Simulation summary

bare Cu(111) versus methylated amorphous SiO2 (a model of SiOCH), with 2.8 Si-CH3 and 1.4 OH per nm², initial uptake of RuO4 after the inhibitor 1,2,4-triazole (100 Pa; a full layer wherever it stays), precursor at 10 Pa
functional: transition-state theory on optB88-vdW//r2SCAN+rVV10 (no better than guessing on published processes)
remark: r2SCAN+rVV10 missed its lab check on sticking probabilities; first steps on ideal surfaces, not a film's selectivity; one patch of a glass that a learned potential made; the slab may have a lower form; this approach missed its lab check on selectivity; uptake on Cu(111) is rough; uptake on SiOCH may be too low
log10 of the uptake rate on Cu(111) over that on SiOCH (150 °C): 8.8
log10 of the uptake rate on Cu(111) over that on SiOCH (250 °C): 6.6